Relaxed structures from a DFT study of these cases:
- a Si dangling bond (backed by two Si and one O) with added Cl near the interface of SiO2 on Si(001)
- a Si dangling bond (backed by two Si and one O) near the interface of SiO2 on Si(001)

They can include metastable forms and reference structures, such as a clean host or a free molecule. Learned potentials proposed many of the starting structures, and made any amorphous part.

A periodic cell (ClH5O86Si166), relaxed in r2SCAN:
258
Lattice="12.1738 0 0 0 12.1738 0 -0.3008 0.1299 29.8115" pbc="T T T"
O 5.97 6.069 0.093
Si 9.354 11.241 0.117
O 3.814 1.389 0.2
Si 2.458 8.945 0.397
Si 2.264 0.922 0.531
O 10.415 10.084 0.483
Si 4.481 5.551 0.629
Si 11.722 7.674 0.624
Si 7.11 10.561 0.627
Si 5.294 1.925 0.68
Si 11.908 3.905 0.726
Si 7.459 6.614 0.659
Si 9.561 3.283 0.888
O 9.873 0.301 1.011
Si 2.322 10.979 1.673
Si 3.515 7.337 1.818
Si 6.112 0.081 1.914
Si 1.115 2.429 1.942
Si 7.202 8.582 1.927
Si 10.906 9.424 1.926
Si 8.412 4.965 2.027
Si 12.099 5.866 1.975
Si 4.821 3.734 2.06
Si 9.658 1.394 2.215
Si 4.172 11.56 3.139
Si 5.322 8.006 3.236
Si 0.514 10.414 3.16
Si 2.918 3.138 3.307
Si 1.761 6.639 3.253
Si 9.035 9.089 3.33
Si 7.8 0.687 3.429
Si 11.579 1.78 3.443
Si 6.64 4.283 3.402
Si 10.245 5.554 3.38
Si 1.122 8.547 4.541
Si 3.54 1.218 4.557
Si 5.988 6.176 4.638
Si 4.748 9.802 4.624
Si 10.871 3.676 4.686
Si 2.36 4.914 4.714
Si 8.435 10.959 4.667
Si 12.119 12.107 4.718
Si 7.198 2.481 4.782
Si 9.648 7.339 4.758
Si 1.773 0.607 6.013
Si 5.325 1.833 6.016
Si 0.515 4.304 6.038
Si 4.196 5.525 6.033
Si 11.518 7.969 6.018
Si 2.927 9.154 5.971
Si 6.588 10.367 6.011
Si 10.254 11.554 6.044
Si 9.058 3.071 6.072
Si 7.796 6.733 6.057
Si 9.659 1.228 7.394
Si 1.134 2.454 7.361
Si 4.768 3.674 7.379
Si 8.421 4.899 7.409
Si 12.094 6.129 7.387
Si 3.561 7.348 7.374
Si 7.2 8.557 7.409
Si 10.871 9.753 7.418
Si 2.348 10.965 7.379
Si 5.975 12.195 7.378
Si 7.811 0.639 8.732
Si 11.485 1.859 8.736
Si 2.946 3.078 8.735
Si 10.261 5.518 8.745
Si 1.746 6.719 8.744
Si 4.159 11.575 8.748
Si 6.593 4.267 8.756
Si 5.383 7.928 8.763
Si 9.036 9.143 8.776
Si 0.521 10.393 8.759
Si -0.086 0.06 10.112
Si 3.545 1.251 10.095
Si 7.22 2.457 10.118
Si 10.883 3.689 10.105
Si 2.365 4.894 10.113
Si 5.983 6.084 10.135
Si 9.628 7.297 10.136
Si 1.111 8.54 10.088
Si 4.772 9.757 10.102
Si 8.427 11.002 10.101
Si 2.94 9.125 11.431
Si 6.595 10.384 11.445
Si 1.726 0.669 11.488
Si 5.375 1.847 11.451
Si 9.05 3.098 11.474
Si 0.552 4.277 11.469
Si 4.166 5.483 11.523
Si 7.812 6.662 11.517
Si 11.468 7.92 11.459
Si 10.25 11.647 11.457
Si 10.82 9.778 12.747
Si 2.318 10.951 12.746
Si 9.657 1.305 12.85
Si -0.043 6.095 12.817
Si 3.53 7.339 12.85
Si 7.177 8.542 12.776
Si 5.965 12.204 12.807
Si 1.151 2.495 12.905
Si 4.8 3.634 12.873
Si 8.446 4.849 12.941
Si 8.978 9.216 14.093
Si 0.49 10.319 14.069
Si 4.117 11.531 14.115
Si 7.778 0.731 14.151
Si 10.36 5.502 14.215
Si 1.737 6.689 14.249
Si 5.372 7.967 14.164
Si 11.466 1.934 14.26
Si 3.018 3.024 14.295
Si 6.58 4.219 14.315
Si 9.732 7.432 15.393
Si 8.306 11.05 15.435
Si -0.111 12.15 15.394
Si 6.003 6.17 15.504
Si 1.05 8.543 15.542
Si 4.757 9.767 15.544
Si 3.518 1.079 15.589
Si 2.53 4.915 15.63
Si 10.989 3.766 15.728
Si 7.009 2.325 15.756
Si 7.962 6.702 16.637
Si 10.258 11.412 16.636
Si 1.745 0.083 16.795
Si 2.819 9.341 16.816
Si 6.379 10.943 16.794
O 8.135 2.666 16.909
Si 11.255 8.458 16.864
Si 5.423 1.011 16.976
Si 0.744 4.364 16.994
Si 4.337 5.585 17.025
O 8.401 5.256 17.245
O 10.719 9.96 17.199
Si 9.2 3.826 17.323
O 2.304 10.809 17.319
H 4.812 4.352 17.725
O 0.399 5.779 17.722
O 7.832 7.819 17.815
O 1.28 0.767 18.191
O 1.104 3.359 18.233
O 3.049 8.415 18.16
O 6.788 10.254 18.239
Cl 9.969 0.473 18.262
O 11.359 7.893 18.388
Si 4.129 7.298 18.662
Si 6.983 8.749 18.812
Si 11.844 6.481 18.98
O 5.52 8.086 18.956
Si 1.605 2.072 19.066
Si 4.615 1.307 19.214
O 3.211 2.153 19.302
O 10.577 5.637 19.485
Si 9.741 4.247 19.554
O 4.344 11.977 19.817
O 3.723 6.676 20.114
O 5.676 2.073 20.172
O 0.716 6.693 20.179
O 7.801 8.817 20.198
O 10.665 3.16 20.285
O 8.404 4.581 20.397
O 0.791 1.917 20.456
H 2.131 11.004 20.601
O 6.068 5.696 20.762
O 8.05 1.468 21.115
O 8.688 11.125 21.136
Si 3.473 11.367 21.06
Si 11.519 2.12 21.151
O 10.631 0.766 21.275
Si 4.7 6.33 21.369
Si 6.584 2.012 21.512
Si 7.276 4.911 21.487
Si 8.098 9.679 21.533
H 2.248 8.663 21.598
Si 9.11 0.392 21.7
O 4.156 10.031 21.679
Si 0.67 7.053 21.75
O 11.403 7.735 22.035
O 6.73 3.511 22.103
O 3.375 0.316 22.219
O 5.09 7.662 22.192
O 1.911 7.988 22.191
O 4.011 5.209 22.305
O 6.697 9.812 22.32
O 9.185 8.997 22.493
O 5.883 1.066 22.639
O 11.764 2.718 22.631
O 0.774 5.69 22.616
Si 5.222 9.217 22.586
O 7.777 5.849 22.716
O 9.943 4.57 23.145
Si 4.359 1.12 23.215
O 3.899 2.661 23.166
Si 10.414 8.246 23.195
O 8.98 0.449 23.316
Si 3.871 4.212 23.568
Si 10.979 3.517 23.793
Si 8.95 5.659 23.816
O 9.779 7.022 24.055
Si 1.066 5.294 24.152
O 11.274 9.173 24.215
O 4.961 9.406 24.182
O 2.442 4.481 24.264
O 11.307 0.247 24.443
Si 9.844 0.919 24.588
O 4.261 0.442 24.69
O 10.076 2.514 24.676
O -0.115 4.316 24.693
O 5.031 4.491 24.672
O 1.128 6.644 25.021
O 1.702 11.991 24.956
O 4.801 7.035 25.121
O 8.379 5.132 25.228
Si 5.424 8.49 25.442
O 7.052 8.49 25.592
Si 0.223 12.16 25.594
Si 4.936 5.602 25.846
Si 11.172 9.383 25.826
Si 3.091 12.271 25.758
O 9.106 0.466 25.929
O 9.58 9.419 26.092
O -0.252 10.757 26.291
Si 1.111 7.368 26.462
O 2.256 8.514 26.483
O 0.314 1.32 26.552
O 11.86 8.135 26.618
Si 8.062 9.267 26.606
O 2.911 1.391 26.727
Si 7.751 5.076 26.712
O 6.273 5.724 26.736
O 3.308 10.997 26.726
O 3.664 5.244 26.755
O 7.454 10.76 26.787
O 4.811 8.96 26.87
O 7.481 3.549 27.16
Si 3.316 9.468 27.244
Si 8.28 12.095 27.182
Si 1.556 1.925 27.448
O 1.742 3.546 27.606
O 1.375 6.207 27.583
O 7.267 1.035 27.749
O 8.728 5.888 27.726
Si 2.467 5.005 27.802
O 8.152 8.479 28.015
Si 7.287 2.52 28.385
O 9.312 11.711 28.365
Si 8.729 7.154 28.772
O 3.01 9.37 28.833
O 1.268 1.207 28.874
H -0.167 4.274 29.128
O 5.891 2.62 29.222
H 6.029 10.475 29.191
O 8.558 2.797 29.338
O 3.152 5.154 29.266
O 10.257 7.425 29.31
O 0.66 8.455 29.807

A periodic cell (ClH5O86Si166), relaxed in r2SCAN:
258
Lattice="12.1738 0 0 0 12.1738 0 -0.3008 0.1299 29.8115" pbc="T T T"
O 0.976 8.329 0.009
O 5.98 6.072 0.111
Si 9.365 11.247 0.127
O 3.816 1.387 0.221
Si 2.471 8.953 0.414
Si 2.265 0.924 0.546
O 10.423 10.085 0.49
Si 4.491 5.554 0.646
Si 11.738 7.678 0.64
Si 7.12 10.565 0.64
Si 5.292 1.922 0.71
Si 11.914 3.908 0.736
Si 7.466 6.622 0.684
Si 9.566 3.283 0.901
O 9.888 0.301 1.028
Si 2.327 10.983 1.689
Si 3.525 7.341 1.832
Si 6.118 0.079 1.933
Si 7.208 8.59 1.945
Si 10.915 9.429 1.934
Si 1.12 2.433 1.955
Si 8.42 4.966 2.041
Si 12.11 5.867 1.987
Si 4.825 3.737 2.078
Si 9.668 1.395 2.229
Si 0.521 10.417 3.172
Si 4.178 11.559 3.154
Si 2.923 3.139 3.322
Si 1.771 6.639 3.265
Si 5.33 8.009 3.251
Si 9.046 9.091 3.34
Si 7.809 0.687 3.442
Si 6.649 4.283 3.416
Si 10.255 5.554 3.391
Si 11.588 1.782 3.457
Si 1.129 8.547 4.549
Si 3.549 1.218 4.568
Si 5.998 6.177 4.649
Si 4.755 9.803 4.637
Si 10.881 3.678 4.699
Si 2.369 4.916 4.729
Si 8.446 10.96 4.676
Si -0.044 12.108 4.73
Si 7.208 2.48 4.794
Si 9.657 7.34 4.767
Si 1.784 0.606 6.024
Si 5.335 1.831 6.025
Si 4.206 5.526 6.045
Si 11.527 7.968 6.026
Si 2.933 9.153 5.98
Si 6.598 10.366 6.018
Si 9.069 3.07 6.083
Si 0.525 4.304 6.052
Si 7.806 6.732 6.065
Si 10.265 11.554 6.053
Si 9.672 1.226 7.403
Si 1.145 2.452 7.373
Si 4.778 3.671 7.385
Si 8.433 4.899 7.418
Si -0.07 6.132 7.397
Si 3.571 7.35 7.383
Si 7.209 8.556 7.414
Si 10.881 9.753 7.424
Si 2.359 10.962 7.387
Si 5.987 12.192 7.384
Si 7.825 0.633 8.738
Si 11.497 1.854 8.747
Si 2.958 3.074 8.744
Si 6.603 4.263 8.758
Si 10.274 5.517 8.753
Si 1.757 6.721 8.752
Si 5.393 7.933 8.771
Si 9.046 9.14 8.778
Si 0.532 10.39 8.764
Si 4.173 11.57 8.753
Si -0.072 0.051 10.121
Si 3.562 1.243 10.098
Si 7.233 2.452 10.118
Si 10.898 3.687 10.112
Si 2.374 4.894 10.116
Si 5.988 6.082 10.13
Si 9.639 7.298 10.14
Si 1.125 8.542 10.096
Si 4.789 9.761 10.119
Si 8.437 10.993 10.105
Si 2.952 9.13 11.442
Si 1.746 0.659 11.489
Si 5.391 1.842 11.451
Si 9.062 3.094 11.471
Si 0.569 4.27 11.476
Si 4.174 5.486 11.522
Si 7.815 6.662 11.505
Si 11.483 7.915 11.463
Si 6.612 10.393 11.466
Si 10.262 11.624 11.46
Si 9.681 1.291 12.831
Si -0.035 6.088 12.819
Si 7.183 8.531 12.777
Si 10.84 9.762 12.765
Si 2.342 10.955 12.766
Si 5.997 12.223 12.834
Si 1.184 2.481 12.902
Si 4.807 3.633 12.859
Si 8.443 4.852 12.923
Si 3.534 7.339 12.851
Si 8.991 9.174 14.095
Si 0.515 10.312 14.085
Si 4.143 11.55 14.139
Si 7.828 0.748 14.171
Si 11.494 1.901 14.227
Si 10.354 5.486 14.195
Si 1.746 6.678 14.249
Si 5.371 7.976 14.165
Si 3.05 3.006 14.298
Si 6.578 4.221 14.291
Si 9.725 7.388 15.421
Si 8.339 11.028 15.405
Si -0.072 12.148 15.41
Si 5.973 6.169 15.495
Si 3.593 1.096 15.639
Si 2.507 4.882 15.618
Si 1.073 8.529 15.55
Si 4.78 9.78 15.556
Si 10.916 3.7 15.672
Si 7.156 2.395 15.771
Si 7.939 6.622 16.647
Si 10.282 11.369 16.619
Si 1.784 0.095 16.828
Si 2.84 9.343 16.826
Si 6.437 10.931 16.794
Si 8.874 3.578 16.928
Si 0.684 4.313 16.948
Si 11.275 8.421 16.863
Si 5.54 1.052 17.013
Si 4.312 5.569 17.031
O 8.29 5.099 17.12
O 10.745 9.923 17.193
O 2.325 10.808 17.332
O 0.408 5.769 17.624
H 4.812 4.345 17.726
O 7.853 7.657 17.907
Cl 9.877 0.399 18.225
O 1.286 0.752 18.23
O 1.045 3.338 18.209
O 3.077 8.417 18.173
O 6.872 10.173 18.195
O 11.375 7.852 18.391
O 9.157 3.196 18.491
Si 4.151 7.295 18.672
Si 7.031 8.689 18.831
Si 11.733 6.359 18.864
O 10.383 5.506 19.036
O 5.545 8.07 18.984
Si 1.589 2.087 19.072
Si 4.615 1.354 19.221
O 3.201 2.194 19.266
Si 9.668 4.2 19.654
O 4.34 12.027 19.82
O 3.713 6.718 20.149
O 5.636 2.146 20.204
O 0.454 6.358 20.189
O 7.839 8.832 20.219
O 0.788 1.977 20.476
O 10.765 3.417 20.508
O 8.432 4.711 20.529
H 2.139 11.017 20.589
O 6.066 5.737 20.833
O 8.014 1.495 21.107
H 2.408 8.015 21.127
Si 3.466 11.401 21.062
O 10.601 0.89 21.236
Si 11.545 2.214 21.221
O 8.713 11.162 21.169
Si 4.691 6.364 21.415
Si 6.558 2.045 21.529
Si 7.261 4.953 21.584
Si 8.123 9.707 21.552
Si 9.106 0.455 21.698
Si 0.555 6.951 21.686
O 4.207 10.11 21.696
O 1.731 8.05 21.81
O 6.722 3.532 22.147
O 11.327 7.645 22.071
O 3.346 0.364 22.212
O 5.041 7.71 22.224
O 3.985 5.248 22.343
O 6.721 9.817 22.337
O 9.199 9.029 22.527
O 5.863 1.082 22.644
Si 5.23 9.268 22.609
O 11.803 2.7 22.744
O 0.792 5.677 22.654
O 7.742 5.861 22.837
Si 4.338 1.143 23.217
O 3.898 2.691 23.183
O 9.959 4.592 23.213
Si 10.398 8.24 23.237
O 8.992 0.539 23.313
Si 3.869 4.236 23.601
Si 10.998 3.539 23.87
Si 8.953 5.665 23.894
O 9.745 7.049 24.131
Si 1.077 5.316 24.195
O 11.295 9.16 24.231
O 4.978 9.441 24.208
O 2.448 4.494 24.316
O 11.292 0.252 24.468
Si 9.843 0.95 24.614
O 4.249 0.455 24.688
O 5.042 4.519 24.689
O 10.096 2.539 24.758
O -0.107 4.359 24.764
O 1.156 6.685 25.034
O 1.698 12.003 24.967
O 4.805 7.06 25.145
O 8.412 5.11 25.302
Si 5.436 8.514 25.462
O 7.064 8.498 25.607
Si 0.22 12.17 25.609
Si 11.184 9.388 25.841
Si 3.088 12.283 25.765
O 9.077 0.469 25.93
Si 4.948 5.626 25.868
O 9.591 9.433 26.101
O -0.243 10.763 26.306
Si 1.125 7.387 26.486
O 2.267 8.533 26.514
O 0.315 1.33 26.568
O 11.87 8.146 26.644
Si 8.076 9.267 26.622
O 2.912 1.404 26.734
O 3.313 11.015 26.737
Si 7.75 5.071 26.766
O 3.679 5.259 26.779
O 6.285 5.748 26.758
O 7.459 10.755 26.817
O 4.826 8.984 26.892
O 7.45 3.548 27.198
Si 8.277 12.097 27.199
Si 3.33 9.49 27.266
Si 1.559 1.936 27.461
O 1.75 3.556 27.622
O 1.385 6.215 27.596
O 7.26 1.028 27.776
Si 2.477 5.013 27.819
O 8.729 5.866 27.79
O 8.173 8.469 28.023
Si 7.28 2.511 28.416
O 9.322 11.725 28.375
Si 8.74 7.156 28.804
O 1.274 1.214 28.887
O 3.028 9.392 28.855
H -0.161 4.275 29.139
H 6.037 10.477 29.205
O 5.889 2.614 29.255
O 3.158 5.16 29.285
O 10.272 7.427 29.33
O 8.561 2.787 29.358

A periodic cell (ClH5O86Si166), relaxed in HSE06:
258
Lattice="12.1738 0 0 0 12.1738 0 -0.3008 0.1299 29.8115" pbc="T T T"
O 0.973 8.331 0.033
O 5.984 6.082 0.132
Si 9.372 11.259 0.142
O 3.822 1.375 0.253
Si 2.467 8.956 0.422
O 10.434 10.11 0.519
Si 2.27 0.923 0.567
Si 4.493 5.561 0.648
Si 5.299 1.915 0.725
Si 7.468 6.628 0.7
Si 11.732 7.685 0.656
Si 7.13 10.569 0.659
Si 11.912 3.91 0.766
Si 9.567 3.294 0.93
O 9.874 0.325 1.031
Si 2.329 10.982 1.705
Si 3.525 7.344 1.837
Si 6.121 0.076 1.951
Si 1.121 2.434 1.972
Si 12.107 5.874 2.003
Si 7.21 8.595 1.96
Si 10.918 9.435 1.951
Si 4.826 3.74 2.078
Si 8.42 4.976 2.061
Si 9.664 1.402 2.244
Si 0.526 10.415 3.186
Si 4.18 11.557 3.163
Si 2.927 3.143 3.327
Si 1.773 6.642 3.271
Si 5.328 8.011 3.256
Si 6.646 4.285 3.422
Si 10.256 5.559 3.405
Si 9.047 9.092 3.352
Si 7.81 0.687 3.456
Si 11.589 1.779 3.465
Si 3.55 1.22 4.568
Si 1.133 8.547 4.556
Si 4.755 9.802 4.643
Si 10.882 3.678 4.7
Si 2.37 4.918 4.731
Si 5.996 6.179 4.65
Si 8.447 10.959 4.685
Si -0.045 12.107 4.737
Si 7.206 2.483 4.799
Si 9.658 7.343 4.777
Si 1.785 0.608 6.023
Si 5.333 1.831 6.024
Si 0.525 4.304 6.049
Si 4.207 5.528 6.044
Si 11.53 7.97 6.029
Si 2.934 9.153 5.982
Si 6.598 10.365 6.02
Si 9.069 3.072 6.081
Si 7.804 6.733 6.065
Si 10.265 11.554 6.056
Si 9.67 1.228 7.398
Si 1.145 2.453 7.367
Si 4.777 3.672 7.379
Si 8.432 4.899 7.412
Si -0.069 6.131 7.392
Si 3.571 7.35 7.381
Si 7.208 8.555 7.412
Si 10.882 9.753 7.423
Si 2.359 10.964 7.383
Si 5.986 12.192 7.379
Si 7.823 0.634 8.729
Si 11.496 1.855 8.737
Si 2.958 3.074 8.734
Si 6.602 4.262 8.748
Si 10.274 5.517 8.744
Si 1.757 6.72 8.744
Si 4.173 11.571 8.745
Si 5.393 7.932 8.765
Si 9.045 9.139 8.771
Si 0.532 10.392 8.757
Si -0.074 0.054 10.109
Si 3.56 1.244 10.085
Si 7.232 2.452 10.105
Si 10.897 3.687 10.098
Si 2.373 4.892 10.104
Si 5.987 6.08 10.118
Si 9.638 7.297 10.127
Si 1.124 8.542 10.082
Si 4.788 9.762 10.106
Si 8.436 10.994 10.092
Si 5.389 1.843 11.435
Si 11.481 7.915 11.445
Si 2.951 9.13 11.424
Si 6.611 10.394 11.448
Si 10.26 11.625 11.443
Si 1.744 0.66 11.472
Si 9.061 3.093 11.454
Si 0.568 4.268 11.459
Si 4.173 5.484 11.505
Si 7.814 6.658 11.488
Si 7.18 8.53 12.75
Si 10.838 9.763 12.741
Si 2.338 10.955 12.742
Si 9.679 1.292 12.811
Si 4.804 3.631 12.841
Si -0.037 6.088 12.796
Si 3.533 7.337 12.828
Si 5.996 12.224 12.813
Si 1.183 2.481 12.884
Si 8.44 4.848 12.905
Si 7.824 0.751 14.148
Si 5.37 7.974 14.135
Si 8.987 9.175 14.063
Si 0.513 10.31 14.059
Si 4.14 11.552 14.107
Si 11.492 1.9 14.203
Si 10.352 5.484 14.168
Si 1.744 6.676 14.221
Si 3.047 3.006 14.278
Si 6.574 4.217 14.271
Si 9.72 7.389 15.383
Si 8.338 11.029 15.372
Si -0.074 12.144 15.383
Si 5.971 6.167 15.464
Si 1.074 8.526 15.52
Si 4.776 9.781 15.514
Si 3.59 1.091 15.61
Si 10.915 3.699 15.643
Si 2.502 4.885 15.593
Si 7.148 2.391 15.749
Si 7.938 6.622 16.611
Si 10.281 11.36 16.586
Si 1.785 0.086 16.797
Si 11.273 8.414 16.823
Si 2.845 9.338 16.79
Si 6.432 10.928 16.75
Si 8.87 3.579 16.896
Si 0.683 4.306 16.923
Si 5.531 1.039 16.987
Si 4.311 5.567 16.997
O 8.29 5.099 17.073
O 10.748 9.915 17.149
O 2.328 10.8 17.292
O 0.401 5.748 17.617
H 4.808 4.34 17.686
O 7.855 7.658 17.869
O 3.095 8.41 18.129
O 6.86 10.164 18.146
Cl 9.87 0.378 18.195
O 1.291 0.739 18.2
O 1.058 3.316 18.163
O 11.365 7.839 18.346
O 9.147 3.201 18.458
Si 4.161 7.29 18.64
Si 11.718 6.354 18.84
Si 7.033 8.689 18.791
O 5.556 8.058 18.95
Si 1.589 2.073 19.041
O 10.37 5.504 19.02
Si 4.606 1.327 19.207
O 3.199 2.177 19.244
Si 9.659 4.194 19.627
O 4.315 12.013 19.819
O 3.727 6.716 20.118
O 5.639 2.105 20.183
O 0.426 6.37 20.171
O 7.842 8.851 20.176
O 0.776 1.971 20.437
O 10.755 3.402 20.471
O 8.431 4.698 20.514
H 2.123 11.009 20.616
O 6.08 5.749 20.824
O 8.006 1.475 21.12
H 2.402 8.008 21.085
Si 3.454 11.396 21.074
O 10.594 0.886 21.22
Si 11.538 2.208 21.19
O 8.716 11.155 21.177
Si 4.696 6.362 21.389
Si 6.547 2.028 21.517
Si 8.117 9.699 21.526
Si 7.26 4.941 21.568
Si 9.109 0.447 21.702
Si 0.544 6.976 21.658
O 1.71 8.085 21.745
O 4.201 10.113 21.711
O 6.705 3.522 22.108
O 11.323 7.664 22.062
O 3.342 0.363 22.219
O 5.018 7.704 22.213
O 3.994 5.235 22.302
O 6.713 9.794 22.305
O 9.181 9.007 22.5
O 5.851 1.087 22.645
O 0.805 5.713 22.63
Si 5.226 9.256 22.602
O 11.8 2.702 22.707
O 7.74 5.824 22.836
Si 4.329 1.147 23.222
O 3.891 2.692 23.184
O 9.961 4.583 23.209
Si 10.381 8.238 23.223
O 9.014 0.536 23.317
Si 3.873 4.243 23.574
Si 11.011 3.535 23.846
Si 8.953 5.65 23.89
O 9.734 7.04 24.106
Si 1.087 5.334 24.164
O 11.262 9.159 24.226
O 4.998 9.426 24.203
O 2.458 4.519 24.282
O 11.305 0.255 24.483
Si 9.858 0.953 24.619
O 4.241 0.466 24.695
O 10.122 2.538 24.747
O -0.088 4.362 24.722
O 5.043 4.535 24.658
O 1.164 6.689 25.02
O 1.7 12.003 24.981
O 4.805 7.064 25.169
O 8.429 5.106 25.308
Si 5.438 8.517 25.473
O 7.06 8.509 25.635
Si 0.225 12.161 25.625
Si 3.088 0.113 25.776
Si 11.179 9.377 25.837
O 9.091 0.481 25.936
Si 4.951 5.616 25.859
O 9.594 9.417 26.122
O -0.244 10.749 26.299
Si 1.134 7.382 26.474
O 2.267 8.533 26.519
O 0.323 1.31 26.596
O 11.877 8.136 26.626
Si 8.079 9.274 26.643
O 2.914 1.401 26.749
O 6.289 5.73 26.74
O 3.308 11.018 26.744
Si 7.76 5.072 26.768
O 3.692 5.22 26.769
O 7.48 10.768 26.828
O 4.817 8.997 26.893
O 7.465 3.556 27.219
Si 8.298 12.108 27.209
Si 3.322 9.494 27.271
Si 1.564 1.929 27.48
O 1.755 3.55 27.638
O 1.404 6.206 27.573
O 7.288 1.041 27.787
Si 2.49 5.005 27.813
O 8.721 5.884 27.791
O 8.17 8.48 28.045
Si 7.293 2.518 28.435
O 9.332 11.729 28.39
Si 8.738 7.164 28.815
O 1.286 1.217 28.908
O 3.014 9.397 28.859
H -0.168 4.271 29.166
H 6.045 10.483 29.228
O 5.899 2.597 29.27
O 3.172 5.176 29.275
O 10.265 7.432 29.349
O 8.56 2.813 29.383
